When tetragonal Sc4FeCo3(1 0 0) (#139) (4.3 Å slab) is calculated with r²SCAN, the net spin moment is 0.35 μB per atom. When monoclinic PbSnSSe (#6) is calculated with LDA (remark: doubtful: it includes the strain energy of another functional's geometry), the formation energy per atom is -0.50 eV/atom. When the neutral point defect V_Cd (next to 4 S) in rhombohedral Cd6S4SeTe (#146) (24-site supercell) is calculated with LAK (remark: doubtful: the moment doesn't fit the electron count, so bands are partly filled on this k-mesh), the net spin magnetisation per cell is 0.692 μB and the largest local magnetic moment (spin contribution) is 0.110 μB. We ran HSE12 on orthorhombic Ag2CuZn3 (#65) and found that its calculated band gap is 0.00 eV. We ran HSE06 on a neutral W vacancy (site 2 of 2) in TiW2MoAl12 (Pmm2) (32-atom cell, from the pure elements) (remark: doubtful: it includes the strain energy of another functional's geometry) and found that its formation enthalpy is 0.70 eV. We ran r2SCAN+SOC on monoclinic NbPd(1 0 0) (#12) (13.6 Å slab) and found that its γ_surf is 1.94 J/m^2. When β-NaFeO2-type lithium thioindate(1 0 0) (6.9 Å slab) is calculated with HSE06, the calculated band gap is 2.90 eV. Experimentally, bulk LiInS2 (Pna21) has a band gap of 3.56 eV (298 K). When cubic PtCuAl(1 1 0) (#216) (4.1 Å slab) is calculated with r2SCAN+SOC, the work function φ is 4.65 eV. When the point defect Bi_Zr in tetragonal Co2ZrSi2 (#139) (1 out of 5) is calculated with r²SCAN, the DOS near E_F (about ±0.4 eV) is 0.532 states/eV per atom. We ran HSEsol on tetragonal TaRhAl2(1 1 0) (#123) (16.5 Å slab) and found that its DOS near E_F (about ±0.2 eV) is 0.328 states/eV per atom. When tetragonal SiS2 (I-42d) is calculated with r²SCAN, the bulk modulus B_0 is 30 GPa. We ran HSE12s on monoclinic PdTeSe(0 1 0) (#11) (9.8 Å slab) (remark: doubtful: it includes the strain energy of another functional's geometry) and found that its γ_surf is 0.54 J/m^2. We ran HSE06 on the neutral point defect V_As (3-fold site) in monoclinic Ba2Cd2As3 (#12) (42-atom supercell, referenced to the pure elements) (remark: doubtful: it includes the strain energy of another functional's geometry) and found that its formation enthalpy is 2.44 eV. When tetragonal YNi2Zn4(1 0 1) (#139) (11.7 Å slab) is calculated with PBEsol, the DOS near E_F (about ±0.2 eV) is 0.614 states/eV per atom. We ran HSE06 on monoclinic CoAg3Cu2(1 0 0) (#12) (12.3 Å slab) and found that its work function φ is 4.12 eV. We ran HSE06 on ThCr2Si2-type SrRh2As2 and found that its calculated band gap is 0.00 eV.